With r2SCAN with HSE06 band edges, we obtain for interstitial O in ZnTi(BO3)2 (space group P21/c) (in the growth that favours it most) a defect formation energy at the valence band maximum (q = +2) of 1.68 eV, a defect formation energy at the valence band maximum (q = +1) of 2.42 eV, a defect formation energy at the valence band maximum (q = 0) of 3.44 eV, a defect formation energy at the valence band maximum (q = -1) of 6.22 eV and a defect formation energy at the valence band maximum (q = -2) of 8.27 eV.
With r2SCAN with HSE06 band edges, we obtain for a Cᵢ center in 4H-SiC a PL FWHM (300 K, hole capture, initial charge 0) of 0.54 eV.
With r2SCAN+rVV10 with HSE06 band edges, we obtain for Si vacancy in orthorhombic SiP (space group Cmc21) (site 4a at 0 0.2 0.44, in the growth that favours it most) (remark: further charges may be stable) a defect formation energy at the valence band maximum (q = 0) of 2.20 eV, a defect formation energy at the valence band maximum (q = -1) of 3.49 eV and a defect formation energy at the valence band maximum (q = -2) of 4.85 eV.
Calculations on the (100) Rb₂Gd₄Cu₄S₉ surface (space group C2/m) (half a plane of S termination above Rb, from the bulk band edges) with r2SCAN meta-GGA yield an E_vac − E_CBM of 2.96 eV.
With r2SCAN+U, we obtain for a random mixed crystal of LaTi₀.₂₅Ga₀.₇₅O₃ (space group Pnma) a V/N of 12.0 Å³/atom.
With r2SCAN with HSE06 band edges, we obtain for a V_O center in pre-perovskite PbTiO₃ (Wyckoff position 8h (0.26, 0.55, 0)) a ZPL energy for hole capture by the +1 charge state of 2.72 eV, a reorganisation energy λ for hole capture by a centre of charge +1 of 0.79 eV, an avg. phonon energy (h⁺ capture at q = +1) of 54 meV, a lower bound on the Huang–Rhys factor S for hole capture in charge state +1 of 14.6, a classical barrier ΔE_b for non-radiative hole capture in the +1 charge state of 1.19 eV and a peak photon energy emitted if hole capture by the +1 charge state is radiative of 1.94 eV.
With r2SCAN meta-GGA, we obtain for the (100) V₂C surface (space group Pnma) (V termination above C) an E_vac − E_F of 3.33 eV.
Calculations on a neutral O vacancy in MgZn7O8 (space group P3m1) (site 3d at 0.5 0.5 0.38, O-rich) with r2SCAN meta-GGA yield a formation enthalpy of 4.11 eV.
With r2SCAN meta-GGA, we obtain for the (100) Sc₅Co₄Ni surface (space group P4/mmm) (5 Sc termination above Co₄Ni and, on the other side, Co₄Ni termination above 5 Sc) an average surface energy of 2.07 J m-2 and a mean tensile surface stress τ (in-plane average) of 0.7 N/m.
With r2SCAN with HSE06 band edges, we obtain for a Zr_La center in LaSeF (space group P6₃/mmc) (at the allowed chemical potentials that minimize its formation energy) (remark: further charges may be stable) a defect formation energy at the valence band maximum (q = +1) of -0.41 eV, a defect formation energy at the valence band maximum (q = 0) of 1.85 eV and a defect formation energy at the valence band maximum (q = -1) of 5.03 eV.
With r2SCAN+rVV10 with HSE06 band edges, we obtain for a H_S center in 2H-MoS₂ (at the allowed chemical potentials that minimize its formation energy) a formation energy for E_F in the middle of the band gap of 1.92 eV.
Calculations on diffusion of interstitial Ba in B1 BaO (ion charge: 2, path: the easiest) with r2SCAN on a learned potential's paths yield a migration energy of 0.19 eV.